First-principles data

At the transition-state theory on ωB97M-V//r2SCAN+rVV10 level, the reaction O-[C3H9Si]* + InCp → O-In* + [C3H9Si]C5H5 (InCp = (cyclopentadienyl)indium) at a full inhibitor layer of (dimethylamino)trimethylsilane (bound by SiMe3(NMe2) + H* → SiC3H9* + C2H7N; 2.5 per nm²), less one molecule per cell, on a-HfO₂ (6.7 OH/nm²) (1.19 nm² surface unit cell, gas-phase pressure of 10 Pa) (remark: not checked against measurements; one patch of a glass that a learned potential made; with estimated vibrations) shows a log10 of the site-normalised net rate (s⁻¹) at 150 °C, parallel reactions not considered of -22.7, a log10 of the site-normalised net rate (s⁻¹) at 250 °C, parallel reactions not considered of -18.3 and a log10 of the site-normalised net rate (s⁻¹) at 350 °C, parallel reactions not considered of -15.3.